bare (010) surface of NiSi (space group Pnma, b < a and b < c), C atom (bonded to 2 C and N; one of 2 alike) of intact adsorbed benzotriazole, areal coverage of 0.89 per square nanometer by r2SCAN+rVV10 (remark: the thin slab distorts; the surface is metastable, as it has a lower form) => C–C bond length 1.39 angstrom, C–N bond length 1.40 angstrom, z − z(top heavy atom of the adsorbate-free surface) 2.5 angstrom
4H-SiC, C_i-Sc_Si, 4H polytype, charge state -1, point group Cs by RPBE at r2SCAN's lattice => length of the defect's C-C bond 1.363 angstrom